First-principles data

Task: estimate the r2SCAN+U result for Ca1 Mn1 Nb1 O6 Sr1 in No. 119.
Answer: valence-band separation Ev1 − Ev2 within the VBM spin channel 1.86 eV

Task: estimate the DFT-r2SCAN result for Hf1 N6 Nb3 Sc2 in No. 12.
Answer: ε2 at 0.5 eV excluding the intraband (Drude) term 74, ε2 at 0.75 eV excluding the intraband (Drude) term 47, ε2 at 1 eV excluding the intraband (Drude) term 31, ε2 at 1.25 eV excluding the intraband (Drude) term 14, ε2 at 1.5 eV excluding the intraband (Drude) term 12 and ε2 at 2 eV excluding the intraband (Drude) term 20

Q: What does r2SCAN+rVV10 give for Bi1 Sb1 Sr1 in No. 11?
A: The average QTAIM charge of Sr is 1.37 e, the average QTAIM charge of Bi is -0.53 e and the average QTAIM charge of Sb is -0.84 e.

Q: What does DFT-r2SCAN give for Nb2 Rh9 W1 in No. 123?
A: The product of resistivity and electron mean free path along the least favourable axis is 11.5 ×10⁻¹⁶ Ω m².

Q: What does DFT-r2SCAN give for Al1 Cr1 V1 in No. 107?
A: The vanadium electric field gradient (Vzz) is -1.01 ×10²¹ V/m², the η of the EFG at V is 0.00, the unsigned quadrupole coupling constant (QCC) of V is 1.27 MHz, the frequency of the uppermost V NQR line is 0.272 MHz, the chromium electric field gradient (Vzz) is -2.63 ×10²¹ V/m² and the η of the EFG at Cr is 0.00.

Q: What does DFT-r2SCAN give for Al7 Sc1 in No. 225?
A: The R(450 nm) is 74 %, the R(550 nm) is 76 %, the R(633 nm) is 77 % and the R(650 nm) is 78 %.

Q: What does DFT-r2SCAN give for Ir1 Mg1 Sr1 Zn1 in No. 160?
A: The strontium electric field gradient (Vzz) is -6.95 ×10²¹ V/m², the η of the EFG at Sr is 0.00, the unsigned quadrupole coupling constant (QCC) of Sr is 51.3 MHz, the frequency of the uppermost Sr NQR line is 8.54 MHz, the magnesium electric field gradient (Vzz) is 2.42 ×10²¹ V/m² and the η of the EFG at Mg is 0.00.

Q: What does r2SCAN+rVV10 give for C₆H₁₅BrN₂O₄ in No. 4?
A: The elastic constant C44 is 10.0 GPa, the elastic constant C55 is 2.7 GPa, the elastic constant C66 is 2.8 GPa, the elastic constant C15 is 2.3 GPa, the elastic constant C25 is 0.8 GPa and the elastic constant C35 is 1.4 GPa.

Task: estimate the DFT-HSE06 result for Mn5 O15 Y4 Zr1 in No. 1.
Answer: theoretical energy gap 1.4 eV

Q: What does r2SCAN+rVV10 give for As2 K4 Pt1 in No. 166?
A: The energy above hull (E_hull) is 24 meV per atom, the cohesive energy Ec is 2.79 eV atom⁻¹, the calculated density is 3.40 g/cm³ and the DFT+SOC formation energy is -0.502 eV atom⁻¹.

Q: What does r2SCAN shifted to the HSE06 gap give for zinc pyrophosphate (Zn₂P₂O₇) in No. 5?
A: The index of refraction at 589 nm along a principal axis tilted 44° from a is 1.56, the refractive index n along [010] at λ = 589 nm is 1.56 and the principal index of refraction at λ = 589 nm with vibration direction 24° from c is 1.57.

Task: estimate the r2SCAN+rVV10 result for osmium oxide tetrafluoride (OsOF₄) in No. 14.
Answer: average QTAIM charge of Os 2.79 e, average QTAIM charge of O -0.51 e and average QTAIM charge of F -0.57 e

Task: estimate the r2SCAN+rVV10 result for Ag1 La2 Pd1 Sb4 in No. 115.
Answer: lanthanum 5d density of states at the Fermi energy per eV per lanthanum atom 0.44, lanthanum 4f density of states at the Fermi energy per eV per lanthanum atom 0.12, palladium 4d density of states at the Fermi energy per eV per palladium atom 0.48, silver 4d density of states at the Fermi energy per eV per silver atom 0.088, antimony 5s density of states at the Fermi energy per eV per antimony atom 0.025 and antimony 5p density of states at the Fermi energy per eV per antimony atom 0.50

Q: What does r2SCAN+rVV10 shifted to the HSE06 gap give for Ag1 Al1 Cl5 in No. 15?
A: The refractive index n (λ → ∞) is 2.21, the electronic part of the relative permittivity (εel) is 4.86, the n at 589 nm is 2.01, the double refraction at long wavelengths is 0.896, the birefringence at 589 nm is 0.882 and the optical absorption edge at 1 μm⁻¹ (direct transitions only) is 1.46 eV.

Task: estimate the r2SCAN+U+rVV10 result for Cd1 Cl2 Cu2 O8 Te3 in No. 13.
Answer: Te 5p orbital occupancy per atom 1.9, VBM-referenced center of mass of the occupied Te 5p partial DOS -4.31 eV, Cl 3p orbital occupancy per atom 5.6, VBM-referenced center of mass of the occupied Cl 3p partial DOS -1.70 eV, O 2p orbital occupancy per atom 5.0 and VBM-referenced center of mass of the occupied O 2p partial DOS -3.00 eV

Q: What does r2SCAN+rVV10 shifted to the HSE06 gap give for Br2 Cl1 Y2 in No. 12?
A: The theoretical E_onset − Eg is 0.10 eV, the optical absorption edge at 10 μm⁻¹ (direct transitions only) is 1.39 eV, the direct-transition absorption coefficient α(589 nm) is 25 per μm and the ideal solar cell efficiency for a 0.5 μm thick absorber with direct absorption only is 29.9 %.

Q: What does r2SCAN+rVV10 give for C₁₅H₁₈O₅ in No. 4?
A: The conduction-band density-of-states effective mass is 12 m0, the Nc at 300 K is 1e+21 cm⁻³, the ΔE to next CB is 0.00 eV, the mh* is 22 m0, the hole DOS effective mass is 17 m0 and the 300 K effective density of valence-band states NV is 1.8e+21 cm⁻³.

Q: What does DFT-HSE06 give for Cs1 F6 Rb2 Tl3 in No. 12?
A: The theoretical energy gap is 4.6 eV.

Q: What does DFT-r2SCAN give for Al2 Au6 Pd1 in No. 12?
A: The unscreened intraband plasma energy is 6.31 eV, the minimum Drude plasma frequency over polarization directions is 5.67 eV, the quasi-static Q_LSPR (−ε1/ε2) at 633 nm is 1.1, the total solar absorptance of an opaque surface is 28 %, the visible light transmission (VLT) through a 10 nm film is 36 % and the width of the hyperbolic frequency range is 0.00 eV.

Task: estimate the DFT-r2SCAN result for O6 Os1 Ra2 Sr1 in No. 87.
Answer: plasma frequency 0.79 eV, rms band velocity at the Fermi level 0.86 ×10⁵ m/s and bulk resistivity × electron mean free path 77.1 ×10⁻¹⁶ Ω m²

Task: estimate the DFT-r2SCAN result for Cd1 F4 Na2 in No. 55.
Answer: average atomic basin volume of sodium from Bader analysis 8.4 Å³, average atomic basin volume of cadmium from Bader analysis 14.1 Å³ and average atomic basin volume of fluorine from Bader analysis 15.7 Å³

Q: What does DFT-r2SCAN give for Ni1 Sn3 Y1 in No. 107?
A: The average atomic basin volume of yttrium from Bader analysis is 18.8 Å³, the average atomic basin volume of nickel from Bader analysis is 16.4 Å³ and the average atomic basin volume of tin from Bader analysis is 27.2 Å³.

Task: estimate the DFT-r2SCAN result for Cr6C2N in P-31m.
Answer: K0 163 GPa

Q: What does DFT-r2SCAN give for Cu1 Ni1 Zn1 in No. 107?
A: The average QTAIM charge of Ni is -0.16 e, the average QTAIM charge of Cu is -0.05 e and the average QTAIM charge of Zn is 0.21 e.

Q: What does DFT-r2SCAN give for Ag2 As3 Mg3 O12 in No. 15?
A: The O 2p orbital occupancy per atom is 5.1 and the VBM-referenced center of mass of the occupied O 2p partial DOS is -3.36 eV.

Q: What does DFT-r2SCAN give for Ti1 Zn1 in No. 51?
A: The average spin moment per Ti atom including induced moments is 1.14 Bohr magnetons.

Q: What does r2SCAN+rVV10 give for C15H7NO3 in P21?
A: The hole effective mass along the b axis is 2.8 m0, the hole band mass in a direction inclined at 5° to [100] is 11 m0 and the mh at 5° to the (001) plane normal is 40 m0.

Q: What does DFT-r2SCAN give for Au3 K7 O2 in No. 139?
A: The theoretical energy gap is 0.8 eV.

Task: estimate the DFT-r2SCAN result for the 99Ru Mössbauer spectrum of Co1 Rh6 Ru1 in No. 123.
Answer: chemical isomer shift of Ru relative to ruthenium metal -0.05 mm/s, nuclear quadrupole coupling constant of ruthenium 0.04 mm/s, ruthenium electric field gradient (Vzz) 0.55 ×10²¹ V/m² and η of the EFG at Ru 0.00

Q: What does r2SCAN+rVV10 give for Bi1 F8 K1 Sn2 in No. 10?
A: The unsigned quadrupole coupling constant (QCC) of Bi is 340 MHz, the frequency of the uppermost Bi NQR line is 56.6 MHz, the tin electric field gradient (Vzz) is -21.4 ×10²¹ V/m² and the η of the EFG at Sn is 0.02.

Task: estimate the r2SCAN with spin–orbit coupling result for K1 O5 Si1 Ta1 in No. 15.
Answer: VB spin splitting 0.00 meV, spin-splitting coefficient αVB 0.00 eV Å, conduction-electron spin splitting 0.00 meV and conduction-band spin-splitting coefficient α 0.00 eV Å

Q: What does DFT-r2SCAN give for C1 N2 O1 Ti4 in No. 10?
A: The ε2 at 0.5 eV excluding the intraband (Drude) term is 60, the ε2 at 0.75 eV excluding the intraband (Drude) term is 32, the ε2 at 1 eV excluding the intraband (Drude) term is 23, the ε2 at 1.25 eV excluding the intraband (Drude) term is 24, the ε2 at 1.5 eV excluding the intraband (Drude) term is 16 and the ε2 at 2 eV excluding the intraband (Drude) term is 8.5.